DFT results

compound; system; method; remark; log k upper limit (base 10, k in s⁻¹) at 300 °C and 100 Pa N2
the gas-phase reaction RhH(PF3)4 → RhH(PF3)3 + PF3; -; a collision-limit estimate on CCSD(T)//PBE0-D3(BJ) with Lindemann falloff; not checked against measurements; 6.6
gas-phase reaction SiH3N(C(CH3)(NCH(CH3)2))(CH(CH3)2) → HiPr-amd + SiH2; HiPr-amd: N,N'-diisopropylacetamidine; transition-state theory on CCSD(T)//PBE0-D3(BJ) with Lindemann falloff; "the same calculation in ωB97M-V missed its lab check on main-group rates; the saddle lies below the separated products"; -5.3
the gas-phase reaction NiI2 → NiI + I; -; a collision-limit estimate on PBE0-D3(BJ) with Lindemann falloff; "not checked against measurements; spin-orbit coupling is treated only roughly"; -11.0
gas-phase reaction BH2I → BH2 + I; -; a collision-limit estimate on ωB97M(2)//PBE0-D3(BJ) with Lindemann falloff; not checked against measurements; -21.2